1. CaMn2Bi2 [P21/m]: r²SCAN (remark: not the ground state) mean distance from Ca to its 6 nearest neighbours 3.271 Å
2. CaY2Cu2Al7 [C2/m], neutral Y vacancy, 36-atom cell, from the pure elements: r²SCAN defect formation energy 2.81 eV
3. Ga2SiO [Fdd2]: GAM density of states within about 0.4 eV of the Fermi level 0.095 states/eV per atom
4. HfPdSi [Pnma], Bi replacing Si, 1 in 8: PET-OMAD-S (machine-learned potential) substitution energy 2.55 eV